Simulation summary

Hf2Sn2S3TeSe4 in Pm was studied in SevenNet-0 (machine-learned potential) (remark: doubtful: it includes the strain energy of another functional's geometry), where its formation energy referenced to the Pm phases of Hf2Sn2S3Se5 and Hf2Sn2S3Te5 equals -14.39 meV per atom.